{"formula": "In8AlGaAs10", "sg": "Pm", "xc": "r2SCAN+rVV10", "remark": "doubtful: it includes the strain energy of another functional's geometry", "enthalpy of mixing ΔH_mix from the R3m end members In4GaAs5 and In4AlAs5 [meV/atom]": 0.474}